Simulation summary

Calculations on AlMe3 adsorbed on amorphous SiO2 with 2.1 OSiMe3 and 2.1 OH per nm² (undissociated, 0.69 molecules/nm²) with RPA@PBEsol//r2SCAN+rVV10 (remark: not checked against measurements; distant slab atoms move, so it may depend on the cell's size; one small patch, and a learned potential made the glass; counts from the monomer, though the vapour can be largely dimers; the surface is metastable, as it has a lower form) yield an adsorption energy (negative if bound) of -0.89 eV.